DFT results

Calculations on N_O in a-In2O3 (O position with first-shell In at 2.09, 2.14, 2.17 Å in the undefected host, E_F at the CB minimum, (1/2)N2 and (1/2)O2 as energy references) with HSE06 (remark: a learned potential made the glass; not checked against measurements, and a related check on crystals missed; one site in one model) yield a formation energy (charge +1) of 4.10 eV and a formation energy (charge -1) of 4.39 eV.
With r2SCAN+rVV10, we obtain for the reaction Zr-O + H2O → Zr-OH + H-O of one molecule with one Zr-O bond in ZrO2 in non-crystalline form (post-reaction structure for one scissile bond (1.99 Å, chosen for a low TS), attacked Zr center bound to 6 O, leaving-group O to 2 Zr at 119° to the scissile bond) (remark: a learned potential made the glass; other bonds change too; the attacked bond doesn't fully break) a Bader charge of the attacked Zr of 2.64 e, a Bader charge of the leaving O of -1.33 e, a Bader charge of the molecule's O of -1.32 e and a Bader charge of the transferred H of 0.64 e.
Calculations on the etch step (*Si)2(*SiH)CH + H2O2(g) → (*Si)2CH(OH) + *SiH(OH) (H2O2 breaking the C-Si dimer bond; C in place of the reacting Si atom) on H-terminated Si(100)-(2×1), one H per dimer atom (A = 1.18 nm² per surface cell) with rev-vdW-DF2//r2SCAN+rVV10 (remark: not checked against measurements) yield a reaction energy (from the separated reactants to the product) of -3.82 eV.
With DD-r2SCAN, we obtain for a substitutional technetium impurity at the silicon site in α-quartz silica [P3221, #154] (most stable geometry for each charge state) (remark: the spin is unsure; the supercell may bias an open shell's anisotropy; not checked against measurements) a slope of the formation energy with tensile biaxial strain in the (001) plane (charge 0) of -21 meV/%, a slope of the formation energy with tensile strain under uniaxial stress along [100] (charge 0, minimum over orientations) of -16 meV/% and a slope of the formation energy with tensile strain under uniaxial stress along [100] (charge 0, maximum over orientations) of 2 meV/%.